DFT results

[r²SCAN+rVV10] bare tetragonal SrTiO3(001), TiO2-ended, surface O atom (bonded to 2 Ti and 4 Sr; 1.9 Å below the surface's top heavy atom; one of 8 alike) (remark: the real surface's full reconstruction is left out): min. O-Ti bond distance = 1.85 angstrom, length of the longest oxygen–titanium bond = 1.96 angstrom, min. O-Sr bond distance = 2.72 angstrom, length of the longest oxygen–strontium bond = 2.79 angstrom
[r²SCAN+rVV10] fluorinated rutile TiO2(110), with 5.2 terminal F and 5.2 bridging F per nm², surface O atom (bonded to 3 Ti; 1.9 Å below the surface's top heavy atom; one of 12 alike) (remark: one of several forms of this termination; the surface is metastable, as it has a lower form): min. O-Ti bond distance = 1.92 angstrom, length of the longest oxygen–titanium bond = 2.02 angstrom